Simulation summary

With DFT (PBE), we obtain for the (11-20) facet of trigonal InAl$_{2}$As$_{3}$ in P3m1, #156 (t$_{film}$ = 6.2 Å) an ionization potential of 5.23 eV.

Calculations on the (10-11) surface of Au4Ag in R-3m (7.4 Å film) with DFT (PBEsol) yield a mean distance to the nearest neighbour of 2.797 Å, a distance between the film's outermost nuclei of 6.706 Å and a shortest distance between two atoms of 2.787 Å.

With DFT (PBE), we obtain for the (10-10) facet of hexagonal InScO$_{3}$ in P6$_{3}$/mmc, #194 (t$_{film}$ = 9.0 Å) an ionization potential of 5.63 eV.

Calculations on Hf at the Ce position in trigonal CeCuZnP$_{2}$ in P3m1, #156 (x_Hf = 25%) with DFT (PBE) (remark: doubtful: the moment doesn't fit the electron count, so bands are partly filled on this k-mesh) yield a net spin moment of the cell of 3.262 μB and a largest spin moment on one atom of 0.820 μB.

Calculations on a neutral V interstitial in NbVO5 in P1 (28-atom cell) with DFT (PBE) yield a largest shift of a host atom of 0.532 Å.

Calculations on the (100) facet of orthorhombic Si$_{2}$CGe in Pmn2$_{1}$, #31 (t$_{film}$ = 10.1 Å) with PET-OMat-S (machine-learned potential) yield a surface energy of 0.97 J/m2.

Calculations on a (001) thin film of CuZr$_{2}$ (approximately 11 Å thick, with Al on the outermost Zr sites) with DFT (PBEsol) yield a mean distance to the nearest neighbour of 2.670 Å, a height between the outermost atoms of 8.263 Å and a distance from a replaced site to the nearest atom of the rest of the film of 2.522 Å.

Calculations on Bi substituting for Te in NbWS3Te in P3m1 (under +0.8% of biaxial strain in the (0001) plane (on the ordered crystal's own axes), 1 in 4) with DFT-LDA (remark: doubtful) yield a density of states within about 0.4 eV of the Fermi level of 0.538 states/eV per atom.

With DFT (PBEsol), we obtain for Fe substituting for Mo (next to 3 S, 2 Se and 1 Te) in a sheet of Mo2S2SeTe (12.5% Fe) (remark: doubtful) an electron affinity of 4.01 eV.

Calculations on the (11-20) facet of rhombohedral InGa$_{4}$P$_{3}$As$_{2}$ in R3m, #160 (t$_{film}$ = 4.0 Å) with DFT (PBE) yield an ionization potential of 5.32 eV.

Calculations on Heusler NbRu$_{2}$Al with DFT (PBEsol) yield a density of states within about 0.4 eV of the Fermi level of 0.118 states/eV per atom.

With DFT (PBEsol), we obtain for B at the Ge position (site 4 of 7) in monoclinic SnGe$_{7}$Si$_{2}$ in Cm, #8 (1 of 21 replaced) a density of states within about 0.4 eV of the Fermi level of 0.102 states/eV per atom.